DFT results

We ran r²SCAN on Nb3Mo2Au (P4/mmm) and found that its quadrupole coupling size (Au) is 192 MHz and its highest NQR line (Au) is 95.9 MHz.
We ran r²SCAN on Ba4In2P (I4/mmm) and found that its quadrupole coupling size (In) is 276 MHz, its highest NQR line (In) is 46.1 MHz, its field gradient Vzz (P) is -0.16 ×10²¹ V/m² and its field gradient's asymmetry (P) is 0.00.
When RuIrGe2 (Pmc21) is calculated with r²SCAN, the quadrupole coupling size (Ir) is 384 MHz and the highest NQR line (Ir) is 201 MHz.
We ran r²SCAN on SrAg3Au (I4mm) and found that its quadrupole coupling size (Au) is 365 MHz and its highest NQR line (Au) is 183 MHz.
We ran r²SCAN on NiAs2O (C2/m) and found that its quadrupole coupling size (O) is 4.54 MHz and its highest NQR line (O) is 1.26 MHz.
We ran r²SCAN on IrAuSn2 (P-3m1) and found that its quadrupole coupling size (Au) is 403 MHz and its highest NQR line (Au) is 201 MHz.
When ZrHg2In (P4/mmm) is calculated with r²SCAN, the quadrupole coupling size (Hg) is 223 MHz and the highest NQR line (Hg) is 112 MHz.
We ran r²SCAN on Ba7Mg2Au2 (Cmmm) and found that its quadrupole coupling size (Au) is 227 MHz and its highest NQR line (Au) is 113 MHz.
When MnPd6Au2 (P-1) is calculated with r²SCAN, the quadrupole coupling size (Au) is 65.0 MHz and the highest NQR line (Au) is 33.3 MHz.
We ran r²SCAN on CaAu4Cd2 (I4/mmm) and found that its quadrupole coupling size (Au) is 151 MHz, its highest NQR line (Au) is 78.4 MHz and its field gradient Vzz (Cd) is -0.81 ×10²¹ V/m².
We ran r²SCAN on Sr2TaIr4Ge3 (P-4m2) and found that its quadrupole coupling size (Ta) is 130 MHz and its highest NQR line (Ta) is 27.8 MHz.
When TiTaPt6 (P4/mmm) is calculated with r²SCAN, the quadrupole coupling size (Ta) is 44.9 MHz and the highest NQR line (Ta) is 9.62 MHz.